Calculated properties

According to r2SCAN, monoclinic HfRu2NiSi4 in Pm (uniaxial [001] strain of -0.5%) has a longest distance from Ru to its first shell of neighbours of 3.077 Å and a mean transverse strain of 0.228 %. According to LDA, orthorhombic RuNbO4 in Cmmm (uniaxial [100] strain of +3.6%) has a longest distance from Ru to its first shell of neighbours of 2.000 Å and a mean transverse strain of -1.211 %. According to PBE, orthorhombic SRO in Imma (under biaxial strain of +1.5% in the (001) plane) has a longest distance from Ru to its first shell of neighbours of 2.031 Å and a strain normal to the (001) plane of -1.272 %. According to PBE, double perovskite LiLa2RuO6 (uniaxial [010] strain of -1.5%) (remark: not the ground state) has a longest distance from Ru to its first shell of neighbours of 1.974 Å and a mean transverse strain of 0.421 %.